compound	symmetry	theory	ΔEf [eV atom⁻¹]
CdZnSnO4	Imma	MACE-MPA-0 (machine-learned potential)	-1.5
Zr4NbN5	No. 139	DFT (PBEsol)	-1.8
ordered GaAs0.2Sb0.8	No. 44	MACE-MPA-0 (machine-learned potential)	-0.2
KAgBr2	No. 164	DFT (PBEsol)	-1.1